Computed values

optB88-vdW//rev-vdW-DF2 gives the elementary step MoO$_{2}$(CH$_{3}$)Cl* + H* → MoO$_{2}$Cl* + CH$_{4}$* on Mo(111) (remark: this method puts whole depositions too far uphill) a reaction energy (each species adsorbed separately) of -0.04 eV. rev-vdW-DF2 gives the elementary step CH$_{3}$CH$_{2}$CH* + * → CH$_{3}$CH$_{2}$C* + H* on Ir(111) (remark: not checked against measurements) a reaction energy (each species adsorbed separately) of -0.93 eV. rev-vdW-DF2//r2SCAN+rVV10 predicts that the reaction Si-H* + Ge2H6 → Si-GeH3* + GeH4 on Si(100)-(2×1):H with one H per dimer atom (lateral cell area: 1.18 nm²) (remark: not checked against measurements) has a reaction energy (from the separated reactants to the separated products, with the product in its lowest form found) of -0.17 eV. HSE06-D3(BJ)//r2SCAN+rVV10 with a ωB97M-V cluster correction gives the etch step (*O)3SiF + HF(g) + H2O(g) → (*O)2SiF2 + *OH + H2O(g) (HF breaking the Si-O back bond, with H2O as the proton's relay) on amorphous SiO2 with 1.4 free OH per nm² (at the Si that starts bonded to F at 1.58, O at 1.62, O at 1.64 and O at 1.66 Å, whose 1.66 Å bond breaks, 1.45 nm² cell) (remark: not checked against measurements; one patch of a glass that a learned potential made; one site of one small amorphous model; the surface is metastable, as it has a lower form) a reaction energy (from the separated reactants to the adsorbed products, before desorption) of -2.36 eV. RPBE//rev-vdW-DF2 predicts that the reaction CH3C* → CH2C* + H* on Ni-terminated δ-Ni2Si(100) (axes b < a < c) (remark: not checked against measurements) has a reaction energy (each species adsorbed separately) of 0.05 eV. optB88-vdW//rev-vdW-DF2 predicts that the elementary step CH$_{2}$CHC* + * → CHCHC* + H* on Rh(111) (remark: not checked against measurements) has a reaction energy (each species adsorbed separately) of 0.13 eV. rev-vdW-DF2//r2SCAN+rVV10 predicts that the reaction [C5H7O2]* + HfCp2Cl2 → Cl* + [C5H7O2]Hf(C5H5)2Cl* (HfCp2Cl2 = dichlorobis(cyclopentadienyl)hafnium) at a full inhibitor layer of acetylacetone (enol) (bound by Hacac → C5H7O2* + ½ H2; 2.7 per nm²) on pristine Cu(111) (lateral cell area: 1.48 nm²) (remark: not checked against measurements; a product has no bond to the surface, and might desorb) has a reaction energy (from the separated reactants to the adsorbed products) of -1.36 eV. rev-vdW-DF2 gives the elementary step CH$_{3}$C(CH)C(CH$_{2}$)CH$_{3}$* + * → CH$_{3}$C(CH)C(CH)CH$_{3}$* + H* on Ru(10$\bar{1}$1) (remark: not checked against measurements) a reaction energy (each species adsorbed separately) of -0.57 eV. RPBE//rev-vdW-DF2 predicts that the reaction Ti(N(CH3)2)3(Cp)* → Ti(N(CH3)2)2(Cp)* + N(CH3)2* on Si-terminated C54-TiSi2(111) (remark: this method puts whole depositions too far uphill) has a reaction energy (each species adsorbed separately) of -0.27 eV. ωB97M-V//r2SCAN+rVV10 gives the ligand transfer F* + SOCl2 → Cl* + SOFCl, which hands Cl to a top Hf atom (originally bonded to 5 F and 3 O) on HfO$_{2}$($\bar{1}$11) (monoclinic, fluorinated surface, 18.3 F/nm²) (lateral cell area of 1.31 nm²) (remark: not checked against measurements; other bonds change too; the starting site has a lower form; the surface is metastable, as it has a lower form) a reaction energy (from the separated reactants to the separated products) of 0.27 eV, a reaction energy (from the separated reactants to the adsorbed products, before desorption) of 0.09 eV and a desorption energy of the gaseous product of 0.18 eV. r2SCAN+rVV10//rev-vdW-DF2 gives the reaction ZrI2* + H* → ZrI* + HI* on Si-terminated ZrSi2(021) (axes c < a < b) (remark: this method puts whole depositions too far uphill) a reaction energy (each species adsorbed separately) of 2.17 eV. ωB97M-V//r2SCAN+rVV10 predicts that the reaction PhCOOH → C7H5O2* + H* (by O-H scission, opening one of the surface's Si-N bonds; PhCOOH = benzoic acid) on a-Si$_{3}$N$_{4}$ with 4.3 NH$_{2}$/nm² and 4.3 NH/nm² (lateral cell area: 1.16 nm²) (remark: not checked against measurements; its edge-sharing tetrahedra may be unusually reactive; one patch of a glass that a learned potential made; the slab has a lower form) has a reaction energy (from the separated reactants to the adsorbed products) of -1.42 eV.